Simulation summary

- w-AlN, Zr_Al–Zr_Al center, charge -1, spin 1/2, about Cs symmetry, nucleus: Al with 4 N at 1.83 to 1.90 Å, 3.25 Å from the atom with the most spin, mean of 2 alike: DD-PBE0 on HSE06 geometries e²qQ/h of ²⁷Al -3.35 MHz, net spin within the atom's Voronoi cell 0.005 electrons